InGaAlP3 (P3m1), Cd at the Ga position (Cd_Ga) (site 1 of 2), on 1 of 6 sublattice sites; MACE-MPA-0+D3(BJ) (machine-learned potential); substitution energy E_sub: 0.82 eV
Ta2AgAl5 (P4/mmm), Pt substituting for Ag, 1 in 4; PBE; substitution energy E_sub: -2.09 eV